Computed values

DD-PBE0 on HSE06 geometries run on w-aluminum nitride, Ga–N defect pair (Ga_Al–N_i), charge +1, spin 1, about Cs symmetry, nucleus: Al with 4 N at 1.86 to 1.90 Å, 5.28 Å from the atom with the most spin, mean of 2 alike finished: ²⁷Al quadrupolar coupling constant = -2.67 MHz, spin-up minus spin-down electron count in the atom's Voronoi cell = 0.004 electrons